gas-phase reaction Zn(OtBu)2 → Zn(OH)(OtBu) + Me2C=CH2 by CCSD(T)//PBE0-D3(BJ) (remark: not checked against measurements) => one-step activation enthalpy at 298 K 255.4 kJ mol⁻¹
gaseous AlMe3(OH2), name: aquatrimethylaluminium by ωB97M-V//ωB97X-D3(BJ) (remark: not checked against measurements; more diffuse functions might bind the anion more) => electron affinity (adiabatic) 0.09 eV, E(neutral) − E(anion) at the anion's equilibrium geometry 0.17 eV
TiSi2 [No. 70], Fe diffusion by exchange with a vacancy, substitutional on the Ti site, paired with V_Ti, lattice parameters a < b < c by PBEsol on r2SCAN geometries (remark: not checked against measurements; an upper bound; a lower path may be missing; activation energies built on it missed their lab check) => diffusion barrier along [1-10] 4.05 eV, upper bound on the migration barrier within the (001) plane 4.41 eV, upper bound on the barrier to 3D long-range migration, Em 4.41 eV, energy of the highest solute–vacancy exchange transition state above the lowest-energy solute–vacancy pair 4.05 eV
ZnEt2 adsorbed on fluorinated β-Ga2O3(010), with 2.9 terminal F and 8.7 bridging F per nm², coverage 0.73 × 10¹⁴ cm⁻², molecular state by ωB97M-V//r2SCAN+rVV10 (remark: not checked against measurements; the surface is metastable, as it has a lower form; at best metastable, as a reacted form is lower in r2SCAN+rVV10; a bond of the surface opens) => adsorption energy, negative when adsorption is favourable -1.46 eV
regular Hf-O bond near the interface of HfO2/nitrided SiO2 on Si(001), 1.1 Å into the amorphous SiO2 from interface 2, the first interface of SiO2 with HfO2, total charge 0, reaction: Hf-O + H2 → Hf-H + H-O by HSE06 + transition-state theory with a kT/h prefactor (remark: one path at one site in one model; the bonds that change differ from those named; an end point may not be fully relaxed; not checked against measurements) => decadic logarithm of the forward rate constant in 1/s, corrected for zero-point energy, at 125 °C -18.8, decadic logarithm of the forward rate constant in 1/s, corrected for zero-point energy, at 400 °C -5.6, common logarithm of the zero-point-corrected back-reaction rate in s⁻¹ at 125 °C 3.8, common logarithm of the zero-point-corrected back-reaction rate in s⁻¹ at 400 °C 7.7
Mg-doped polar orthorhombic Hf0.5Zr0.5O2 (Pca2₁) with Mg on 3.12% of cation sites and charge-compensating vacancies on 1.56% of O sites, (001) film, -3% biaxial strain, Zr16Hf15MgO63 SQS cell, single domain, axis 1 = long axis, axis 3 ∥ P (fluorite reference) by PBEsol (remark: not checked against measurements) => C11 443 GPa, C22 381 GPa, C33 419 GPa, C23 161 GPa, C13 146 GPa, C12 215 GPa
Al(C2H5)2(CH3O) adsorbate on Al3Ta(110), Al-terminated by detailed balance with unit sticking on RPBE//rev-vdW-DF2 (remark: the same calculation in rev-vdW-DF2 missed its lab check on binding energies; some starts fell apart, so it may be short-lived) => log10 of the desorption rate constant in s⁻¹ at 200 °C 10.8, log10 of the desorption rate constant in s⁻¹ at 300 °C 12.2, log10 of the desorption rate constant in s⁻¹ at 400 °C 13.2
atomic I adsorbed on N-terminated ε-TaN(10-11) by detailed balance with unit sticking on optB88-vdW//rev-vdW-DF2 (remark: the same calculation in rev-vdW-DF2 missed its lab check on binding energies) => log10 of the desorption rate constant in s⁻¹ at 200 °C -26.3, log10 of the desorption rate constant in s⁻¹ at 300 °C -19.2, log10 of the desorption rate constant in s⁻¹ at 400 °C -14.3